Simulation summary

| formula | symmetry | method | modulus of rigidity [GPa] | modulus of elasticity in tension [GPa] |
|---|---|---|---|---|
| strontium lanthanum indium sulfide SrLaInS4 | Pmc21, no. 26 | r2SCAN+rVV10 | 24 | 65 |